Simulation summary

| Formula | Case | Method | Quadrupole coupling eQVzz/h of ⁶⁹Ga [MHz] | Field-gradient asymmetry η | Net spin on the atom (in its Voronoi cell) [electrons] | Net s spin on the atom (in its PAW sphere) [electrons] | Net p spin on the atom (in its PAW sphere) [electrons] | Net d spin on the atom (in its PAW sphere) [electrons] |
|---|---|---|---|---|---|---|---|---|
| GaN (gallium nitride) | V_Ga-Fe_Ga associate, charge -3, spin 5/2, about C1 symmetry, nucleus: Ga with 4 N at 1.92 to 1.96 Å, 3.2 Å from the atom with the most spin, the higher in isotropic coupling's size of 2 such | HSE | -9.31 | 0.38 | 0.009 | 0.002 | 0.004 | 0.003 |